Calculated properties

[B3LYP-D4/C-PCM with no outer waters] monocation [Ni(C6H5O)(H2O)5]⁺ in water solution, octahedral, triplet, ligand bound by 1 phenolic O; ligand, in any protonation state: phenolate: highest vibrational wavenumber in the harmonic approximation = 3825 cm⁻¹
[ωB97M-V/SMD//B3LYP-D4] H3PO4-assisted hydrolysis of the Si–N bond in the silicon nitride cluster model Si(NH2)2F-NH2 in aqueous solution, 3 additional explicit H₂O, etchant at 1 mol L⁻¹, associative reaction path (remark: this method missed its lab check): free energy of the pre-reaction complex with respect to the isolated reactants at 25 °C = 6.0 kJ/mol, ΔG of TS1 for Si-O bond formation at 25 °C with respect to the separate reactants = 18.1 kJ/mol, Gibbs free energy of the first intermediate (adduct) relative to the separated reactants at 25 °C = -2.6 kJ/mol, ΔG(separated reactants → adduct Int2) at 25 °C = 1.4 kJ/mol, Gibbs free energy of TS2 (2 H transfers) relative to the separated reactants at 25 °C = 3.7 kJ/mol, relative free energy ΔG of the adduct INT3 at 25 °C with the separated reactants as reference = -68.9 kJ/mol
[ωB97M-V/C-PCM//B3LYP-D4] Si–O bond hydrolysis of the low-k SiCOH model cluster Si(CH3)2(OH)-OSi(OH)3 in liquid water, +3 explicit H2O, pure H2O, associative (remark: this method missed its lab check; in ωB97M-V/SMD it lies below a neighboring minimum, so is no barrier from that side): Gibbs free energy of the first transition state (Si-O bond formation and 2 H transfers) relative to the separated reactants at 25 °C = 120.9 kJ/mol, ΔG of TS2 vs. separated reactants (H transfer, 25 °C) = 116.9 kJ/mol
[ωB97X-D3(BJ)] gaseous BH2(NH2)⁺, doublet, cation of: aminoborane: zero-point vibrational energy = 1.163 eV, ω_min (harmonic) = 97 cm⁻¹, highest normal-mode frequency (harmonic) = 3522 cm⁻¹
[B3LYP-D4/C-PCM] the first intermediate in the aqueous cleavage of the Si-O bond of Si(OH)2F-OSiH3 (a cluster model of SiO2) by acid hydrolysis with H3O⁺, 3 further explicit waters, etchant at 1 mol/L, associative path; at this point: adduct: d(Si–O) for the bond to the leaving group = 1.641 Å
[transition-state theory on r2SCAN-D4//PBE0-D3(BJ)] gas-phase reaction MgCp2 + HF → MgCpF + CpH (remark: not checked against measurements; the saddle lies below the separated products; the reactants first form a complex; the barrier from the reactants' complex may be much higher; at the collision or kT/h limit): base-10 logarithm of the per-molecule reaction rate in s⁻¹ at 200 °C and p(co-reactant) = 100 Pa = 7.0, base-10 logarithm of the per-molecule reaction rate in s⁻¹ at 300 °C and p(co-reactant) = 100 Pa = 6.9
[PBE0-D3(BJ) on r2SCAN+rVV10 geometries] non-crystalline Si2N2O, reaction Si-O + H2 → Si-H + H-O of one molecule with one Si-O bond, single typical site: bond length 1.64 Å, Si under attack with 1 O and 3 N neighbors, departing O with 2 Si neighbors and a bond angle of 157° (remark: a learned potential made the glass): calculated zone-centre energy gap of the cell prior to the molecule's arrival = 5.91 eV, calculated cell bandgap at the Γ point with the molecule adjacent, prior to reaction = 5.93 eV, calculated band gap E_g at Γ for the transition structure = 6.04 eV, calculated zone-center band gap of the reacted supercell = 6.00 eV
[rev-vdW-DF2] adsorbed CH3CHCC on Co/Si-terminated CoSi2(110): net QTAIM charge on the adsorbate = -1.93 e, ΔΦ_ads at an area of 1.21 nm² per adsorbate = -0.24 eV, highest harmonic vibrational frequency of the adsorbate = 3001 cm⁻¹
[HSE06 on r2SCAN geometries] amorphous Ga2O3 (a-Ga2O3), O atom (bonded to 3 Ga; 3.85 Å from the defect) at an O vacancy (charge +2; the missing O was bonded to 4 Ga; nearest metals Ga at 1.9 Å, Ga at 2.1 Å, Ga at 2.4 Å, Ga at 2.6 Å and Ga at 3.1 Å) (remark: such values missed their lab check; a learned potential made the glass): C_Q (e²qQ/h) of ¹⁷O = 7.07 MHz
[optB88-vdW//r2SCAN+rVV10] m-ZrO2(-111) hydroxylated with 4.5 bridging OH nm⁻², reaction O-[C3H9Si]* + Zr(NMe2)4 → O-Zr(NMe2)3* + [C3H9Si]NMe2 (Zr(NMe2)4 = tetrakis(dimethylamido)zirconium) at a full inhibitor layer of (dimethylamino)trimethylsilane (bound by SiMe3(NMe2) + H* → SiC3H9* + C2H7N; 3.0 per nm²), less one molecule per cell,, in-plane cell area 1.33 nm² (remark: not checked against measurements): reaction energy from the separated reactants to the adsorbed products = -0.39 eV, energy of the separated products relative to the separated reactants = -0.44 eV
[r2SCAN+rVV10] clean Si(001)-(2×1) with a single substitutional P in the top layer, at the nearest equivalent site not directly bonded to the reaction site, reaction PH3(g) → PH2* + H* (dissociative adsorption) at the two atoms of one dimer (bare Si and bare Si), in-plane supercell area 2.36 nm² (remark: this method missed its lab check on barriers; the adsorbed state is at another site): surface reaction barrier from the adsorbed reactant, E_act = 0.76 eV
[r2SCAN meta-GGA] Sn-doped polar orthorhombic ZrO2 (Pca2₁) with Sn on 6.25% of cation sites, no applied stress, one SQS realization with cell contents Zr30Sn2O64 (remark: not checked against measurements): calculated band gap E_g (counting any defect levels) = 4.20 eV
[rev-vdW-DF2] the reaction Ir(CH2CHCH2)3(g) + 21 N2O(g) → Ir(s) + 9 CO2(g) + 9/2 H2(g) + 21 N2(g) + 3 H2O(g) (remark: this method missed its lab check, putting depositions too far uphill): reaction energy from total electronic energies = -49.65 eV, Gibbs free energy of reaction at 200 °C and 1 bar partial pressure of each gas = -61.87 eV, Gibbs free energy of reaction at 300 °C and 1 bar partial pressure of each gas = -64.06 eV, Gibbs free energy of reaction at 400 °C and 1 bar partial pressure of each gas = -66.30 eV
[rev-vdW-DF2//r2SCAN+rVV10] amorphous Al2O3 with 7.2 OH per nm², reaction O-H* + MoO2Cl2 → O-MoO2Cl* + HCl at a full inhibitor layer of acetylacetone (enol) (bound by Hacac + OH* → C5H7O2* + H2O; 3.6 per nm²), 1.11 nm² cell (remark: not checked against measurements; one patch of a glass that a learned potential made; the slab has a lower form): transition-state level, with the zero of energy at the separated reactants = 0.96 eV, E_TS − E_IS, with the adsorbed state as initial state (IS) = 1.30 eV, reaction energy from the separated reactants to the adsorbed products = 0.72 eV, energy of the separated products relative to the separated reactants = 1.01 eV
[transition-state theory on optB88-vdW//r2SCAN+rVV10 (no better than guessing on published processes)] bare Mo(110) versus amorphous SiO2 with 4.1 OH per nm², initial uptake of triethylaluminium after the inhibitor (dimethylamino)trimethylsilane (100 Pa; a full layer wherever it stays), precursor at 10 Pa (remark: r2SCAN+rVV10 missed its lab check on sticking probabilities; first steps on ideal surfaces, not a film's selectivity; one patch of a glass that a learned potential made; the limits are for a further step that takes 1 s or no time; the slab has a lower form; this approach missed its lab check on selectivity; uptake on Mo(110) may be too high; uptake on SiO2 may be too high): lower estimate of log10 of the relative uptake rate, Mo(110) vs. SiO2, at T = 250 °C = 13.4, upper limit of the common logarithm of the uptake rate on Mo(110) divided by that on SiO2, 250 °C = 16.2
[ωB97M-V/C-PCM//B3LYP-D4] aqueous cleavage of the Si-O bond of Si(OH)3-OCH3 (a cluster model of deposited SiO2) by water, +3 explicit H2O, pure H2O, associative (remark: this method missed its lab check): free energy of the pre-reaction complex with respect to the isolated reactants at 25 °C = 8.7 kJ/mol, ΔG of TS1 for Si-O bond formation at 25 °C with respect to the separate reactants = 55.6 kJ/mol, Gibbs free energy of the first intermediate (adduct) relative to the separated reactants at 25 °C = 56.8 kJ/mol, Gibbs free energy of TS2 (3 H transfers) relative to the separated reactants at 25 °C = 97.8 kJ/mol, ΔG(separated reactants → adduct Int2) at 25 °C = 54.6 kJ/mol, relative Gibbs energy of TS3 (Si-O scission, 25 °C, separated reactants = 0) = 56.8 kJ/mol
[r2SCAN+rVV10//rev-vdW-DF2] an adlayer of C6H6 on Ru(10-15), 1.69 nm² cell (remark: not checked against measurements; a forced packing, past saturation): integral adsorption energy per adsorbate at 3.0 nm⁻² (negative if bound) = -1.95 eV
[rev-vdW-DF2] CH3NC(CH3)NCH2 on Ni-terminated delta-Ni2Si(100) (axes b < a < c): minimum adsorbate–surface C–Ni distance = 1.99 Å, minimum adsorbate–surface N–Si distance = 1.79 Å, minimum adsorbate–surface N–Ni distance = 1.91 Å, longest C–N bond in the adsorbed species = 1.46 Å, intramolecular C–C bond length of the adsorbed species = 1.50 Å
[r2SCAN+rVV10] F-terminated amorphous HfO2 (6.7 F nm⁻²), RuO4 adsorbed, in-plane cell area 1.19 nm² (remark: one patch of a glass that a learned potential made; the slab has a lower form): minimum interatomic distance between O of the adsorbed molecule and Hf of the substrate surface = 2.43 Å, net Bader charge on the adsorbed molecule = -0.17 e
[r2SCAN+rVV10//rev-vdW-DF2] layer of CH3C adsorbed on the (001) face of beta-Mo2N terminated by both molybdenum and nitrogen, slab cell with a surface area of 1.08 nm² (remark: not checked against measurements): E_f per adsorbate at 7.4 nm⁻² (average, referenced to CH4(g) and H2(g)) = 1.90 eV, E_f per adsorbate at 8.3 nm⁻² (average, referenced to CH4(g) and H2(g)) = 2.05 eV, E_f per adsorbate at 9.3 nm⁻² (average, referenced to CH4(g) and H2(g)) = 2.15 eV
[binary-encounter-Bethe (BEB) theory on Hartree-Fock orbitals with an ωB97M-V threshold] gaseous ZrCl3(O2CH), name: trichloro(formato)zirconium (remark: not checked against measurements; Hartree-Fock's electronic state may differ from DFT's): σ_max (total electron-impact ionization) = 16.1 Å², electron energy at the peak of the ionisation cross section = 81 eV
[ωB97M-V//ωB97X-D3(BJ)] RhH(PF3)⁻ + PF3 channel of dissociative attachment to RhH(PF3)2 in the gas phase (remark: not checked against measurements): thermochemical threshold E_th(0 K) = -0.04 eV
[PBE0-D3(BJ)//ωB97X-D3(BJ)] gas-phase dissociative ionization e⁻ + GaH2Et → GaHEt⁺ + H + 2 e⁻ (remark: not checked against measurements): thermochemical threshold E_th(0 K) = 9.59 eV
[RPA@PBEsol//r2SCAN+rVV10] EtOH adsorbed on amorphous SiO2 with 4.1 Si-CH3 per nm², not dissociated, surface concentration 0.69E14 cm-2 (remark: not checked against measurements; one small patch, and a learned potential made the glass): E_ads (negative for stable adsorption) = -0.34 eV